lone Pt ad-atom on Mg(0001); RPBE (remark: the same calculation in r2SCAN+rVV10 missed its lab check on barriers; the adatom is metastable, as it's lower once it enters or rearranges the surface); surface exchange barrier: 0.256 eV
single Co adatom on Sb-substituted Cu(100) (Sb in 1/4 of the top layer); r2SCAN+rVV10 (remark: not checked against measurements; the adatom is metastable, as it's lower once it enters or rearranges the surface; it may sink or react before it hops; the added element's arrangement is assumed); surface exchange barrier: 0.167 eV